Computed values

Calculations on the gas-phase dissociative ionization e⁻ + AsMe2(SiMe3) → AsMe2⁺ + SiMe3 + 2 e⁻ with CCSD(T)//ωB97X-D3(BJ) (remark: not checked against measurements) yield a thermochemical threshold energy at 0 K of 10.71 eV.
With r2SCAN-D4//ωB97X-D3(BJ), we obtain for the reaction of In(CH3)(OH)2 with H2O to form In(OH)3 and CH4 in the gas phase (remark: the same calculation in ωB97M-V missed its lab check on activation energies) an activation enthalpy at 298 K (from separated reactants, singlet path) of 60.4 kJ/mol.
Calculations on Al on Zn's site next to Mg on Zn's site in wurtzite ZnO in P63mc (charge +1, Cs symmetry, local vibrational mode: the highest of 9) with RPBE at r2SCAN's lattice (remark: its lab check passed, but had no case like this) yield a harmonic wavenumber of 699 cm-1.
Calculations on a tetragonal P42/nmc HfO2 (100) film sandwiched between Ir(110) electrodes under short-circuit conditions (8 cation planes, film clamped to the polar phase's lattice, pseudocubic indices, fourfold axis in-plane along the polar phase's long axis, fcc Ir strained to the film, abrupt single-domain model) with LDA on r2SCAN+rVV10 geometries (remark: not checked against measurements) yield an out-of-plane electric field in the film (magnitude) of 0.2 MV/cm.
Calculations on the reaction Cl* + H* → HCl(g) (recombinative desorption) at neighbouring atoms of two dimers in one row (Ge-Cl and Si-H) on 2×1-reconstructed Ge(001), otherwise H-terminated (2.56 nm² simulation cell) with HSE06-D3(BJ)//r2SCAN+rVV10 with a ωB97M-V cluster correction (remark: r2SCAN+rVV10 missed its lab check on barriers; no saddle was found) yield an activation barrier of 2.79 eV.
With RPBE//rev-vdW-DF2, we obtain for the reaction Al(CH3CH(CH2)CH3)(Me-amd)* → Al(Me-amd)* + CH3CH(CH2)CH3* on Al-terminated Ni2Al3(10-11) (Me-amd: N,N'-dimethylacetamidinate) an activation barrier from the adsorbed reactant of 1.66 eV.
Calculations on a single Pt adatom on 1.5% biaxially tensile-strained Ag(111) with RPBE (remark: the same calculation in r2SCAN+rVV10 missed its lab check on metal adatoms) yield an adsorption energy from the free atom (negative if bound) of -3.235 eV.
Calculations on an O atom (bonded to 3 In; to 4 In without the defect; 2.86 Å from the defect) at an O vacancy holding two H (charge 0; as two H on metals; the missing O was bonded to 4 In; nearest metals In at 2.1 Å, In at 2.2 Å, In at 2.4 Å, In at 2.9 Å and In at 3.9 Å) in amorphous In2O3 with DFT-r2SCAN (remark: not checked against measurements; a learned potential made the glass; with the core hole its sign may differ) yield an initial-state O 1s binding-energy shift (relative to its element's mean in the defect-free film) of -0.37 eV and an initial-state O 1s binding-energy shift (relative to the same atom without the defect) of -0.11 eV.
Calculations on the reaction Al(CH3)* → Al* + CH3* on Al-terminated Al3Ti(110) precovered with 10.7 C per nm² (periodic surface cell of 1.4 square nanometres) with RPBE//rev-vdW-DF2 (remark: the surface itself rearranges; the layer has a lower arrangement that the search missed; the saddle has no imaginary mode on a rigid slab; may include a further rebuilding of the surface) yield an activation barrier from the adsorbed reactant of 0.69 eV.
With HISS, we obtain for an Os substitutional on Cd (OsCd) in cadmium telluride (CdTe) (μ_tot(q = 0) = 2 μB, μ_tot(q = -1) = 3 μB) (remark: the spin is unsure) a mass-weighted displacement ΔQ between the charge states (0/-1) of 4.40 amu^½ Å and a largest displacement of an atom between the charge states (0/-1) of 0.17 Å.
With PBEsol on r2SCAN geometries, we obtain for Ga migration by the vacancy mechanism in W2C in P-31m (on W's site, paired with a vacancy of W) (remark: the same calculation in r2SCAN missed its lab check) an activation energy of diffusion at a fixed vacancy concentration of 2.45 eV.
With HSE06 on r2SCAN geometries, we obtain for Si-site Pt at a perfect (undissociated) screw dislocation in Si in Fd-3m, No. 227 (Burgers vector 1/2⟨110⟩, line along ⟨110⟩, core structure: glide set, reconstructed with a double period, one defect per 15.4 Å of line) (remark: the same calculation in r2SCAN missed its lab check) a binding energy to the dislocation (positive if they attract, Fermi level 0.22 eV above the valence band) of 1.51 eV and a binding energy to the dislocation (positive if they attract, Fermi level 0.95 eV above the valence band) of 1.58 eV.
Calculations on hafnium carbide (HfC) in Fm-3m, No. 225 (tensile axis ∥ [110], all other σ_ij = 0) with DFT-r2SCAN yield a distance between the Hf-C neighbours that the load stretches most (at 0% tensile strain) of 2.320 Å, a distance between the Hf-C neighbours that the load stretches most (at 1% tensile strain) of 2.329 Å, a distance between the Hf-C neighbours that the load stretches most (at 2.5% tensile strain) of 2.343 Å, a distance between the Hf-C neighbours that the load stretches most (at 5% tensile strain) of 2.368 Å, a distance between the Hf-C neighbours that the load stretches most (at 7.5% tensile strain) of 2.395 Å and a distance between the Hf-C neighbours that the load stretches most (at 10% tensile strain) of 2.422 Å.
With ωB97M-V/SMD//B3LYP-D4, we obtain for the third transition state in the aqueous cleavage of the Zr-O bond of Zr(OH)3-OZr(OH)3 (a cluster model of ZrO2) by acetic acid (3 further explicit waters, etchant at 1 mol/L, a path on which the metal first binds the new group; at this point: Zr-O breaks) a Zr-O Wiberg bond order (bond to the leaving group) of 0.08, an intrinsic atomic orbital charge on the central Zr of 1.78 e and an intrinsic atomic orbital charge on the leaving O of -0.71 e.
With r2SCAN+rVV10, we obtain for the band of the O-H stretch of hydrogen-bonded OH bonded to Hf and Si (one mode per cell) at the reacting site before the step O-HfCl3* + HCOOH → O-HfCl2(O2CH)* + HCl (earlier: HfCl4 binds at O-H and loses Cl as HCl) on hydroxylated (101) face of α-cristobalite SiO2 with 4.9 OH nm⁻² present as single silanols (slab model with a cell area of 1.6 nm²) (remark: not checked against measurements) an infrared intensity (per cell, field normal to the surface) of 0.1 km/mol.
Calculations on the reaction Ru(acac)3(g) + 2 CH3OH(g) → Ru(s) + Hacac(g) + 9/2 CH3CHO(g) + 3/2 CH2CO(g) (Hacac: acetylacetone (enol), acac: acetylacetonate) with optB88-vdW//rev-vdW-DF2 (remark: this method missed its lab check, putting depositions too far uphill) yield an electronic reaction energy of 3.37 eV, a reaction free energy with each gas at 1 bar (200 °C) of -0.61 eV, a reaction free energy with each gas at 1 bar (300 °C) of -1.33 eV and a reaction free energy with each gas at 1 bar (400 °C) of -2.04 eV.